Simulation summary

[r2SCAN meta-GGA] Au₂Pd₅V(100) slab in #139, t_film = 5.9 Å: calculated band gap = 0.0 eV
[SG4] AgCu8 in R-3, (10-11) surface, 15.1 Å film (remark: doubtful: it includes the strain energy of another functional's geometry): surface energy γ = 1.9 J m⁻²
[DFT-LDA] BaCaSb in P4/nmm, (101) surface, 12.9 Å film: surface energy γ = 0.8 J m⁻²
[MACE-MPA-0 (machine-learned potential)] GaO (gallium monoxide) in #71: E_form = -1.7 eV atom⁻¹
[DFT (PBEsol)] ordered Cd₀.₄Hg₀.₄Zn₀.₂S(010) slab in #8, t_film = 8.1 Å: calculated band gap = 1.3 eV
[DFT-LDA] PdRu₃Sc₄ in #123, neutral Pd vacancy (V_{Pd}), 32-atom supercell, elemental reference states (remark: doubtful: it includes the strain energy of another functional's geometry): E_f = 2.5 eV
[DFT-LDA] WMoCr in P4/nmm, (100) surface, 6.1 Å film: electron work function = 4.3 eV
[HSE06 hybrid DFT] Ga₅Ba, thin (101̄0)-oriented layer, with a thickness of about 8 Å (remark: doubtful): electronic DOS in a window of about ±0.2 eV centered on the Fermi energy = 0.219 states/eV per atom